Formula & Space group & Case & Theory & Quadrupole coupling eQVzz/h of ⁷³Ge [MHz] & Net spin on the atom (in its Voronoi cell) [electrons] \\
\hline
rutile germanium oxide & No. 136 & Hg$_{\mathrm{Ge}}$ defect, charge -1, spin 1/2, about D2h symmetry, nucleus: Ge with 6 O at 1.78 to 1.93 Å, 3.5 Å from the atom with the most spin, mean of 4 alike & DD-PBE0 on HSE06 geometries & 44.9 & 0.000 \\